According to r²SCAN, Sr$_3$Mg$_7$Zn$_4$ [C2/m, #12] has an abs. cross section per particle volume (small sphere in water, 400–700 nm) of 22 μm²/μm³ and an abs. cross section per particle volume (small sphere in water, 700–1350 nm) of 3.3 μm²/μm³.
According to r²SCAN, Y$_4$MgZn$_5$ [P4/mmm, #123] has an abs. cross section per particle volume (small sphere in water, 400–700 nm) of 18 μm²/μm³ and an abs. cross section per particle volume (small sphere in water, 700–1350 nm) of 5.4 μm²/μm³.
According to r²SCAN, Ni3AuN [Cmmm, #65] has an abs. cross section per particle volume (small sphere in water, 400–700 nm) of 18 μm²/μm³ and an abs. cross section per particle volume (small sphere in water, 700–1350 nm) of 6.2 μm²/μm³.
According to r²SCAN, CeOs2B2 [Fddd] has an abs. cross section per particle volume (small sphere in water, 400–700 nm) of 12 μm²/μm³ and an abs. cross section per particle volume (small sphere in water, 700–1350 nm) of 4.0 μm²/μm³.
According to r²SCAN, LaMgAl4 [P6/mmm] has an abs. cross section per particle volume (small sphere in water, 400–700 nm) of 12 μm²/μm³ and an abs. cross section per particle volume (small sphere in water, 700–1350 nm) of 3.5 μm²/μm³.
According to r²SCAN, LiCa2Rh3 [R-3m] has an abs. cross section per particle volume (small sphere in water, 400–700 nm) of 15 μm²/μm³ and an abs. cross section per particle volume (small sphere in water, 700–1350 nm) of 3.0 μm²/μm³.
According to r²SCAN, Sc$_3$Au$_2$Sn$_3$ [P$\bar{6}$2m, #189] has an abs. cross section per particle volume (small sphere in water, 400–700 nm) of 15 μm²/μm³ and an abs. cross section per particle volume (small sphere in water, 700–1350 nm) of 4.9 μm²/μm³.
According to r²SCAN, TmAlGe [Cmcm, #63] has an abs. cross section per particle volume (small sphere in water, 400–700 nm) of 11 μm²/μm³ and an abs. cross section per particle volume (small sphere in water, 700–1350 nm) of 4.4 μm²/μm³.
According to r²SCAN, Ba$_3$Zn$_2$In [P4/mmm, #123] has an abs. cross section per particle volume (small sphere in water, 400–700 nm) of 36 μm²/μm³ and an abs. cross section per particle volume (small sphere in water, 700–1350 nm) of 7.3 μm²/μm³.
At the r²SCAN level, AcNiSn$_2$ [Cmcm, #63] shows an abs. cross section per particle volume (small sphere in water, 400–700 nm) of 15 μm²/μm³ and an abs. cross section per particle volume (small sphere in water, 700–1350 nm) of 6.8 μm²/μm³.
According to r²SCAN, YCr$_2$Si$_2$ [I4/mmm, #139] has an abs. cross section per particle volume (small sphere in water, 400–700 nm) of 12 μm²/μm³ and an abs. cross section per particle volume (small sphere in water, 700–1350 nm) of 5.2 μm²/μm³.
According to r²SCAN, NiInGa2 [Cmcm] has an abs. cross section per particle volume (small sphere in water, 400–700 nm) of 9.9 μm²/μm³ and an abs. cross section per particle volume (small sphere in water, 700–1350 nm) of 3.0 μm²/μm³.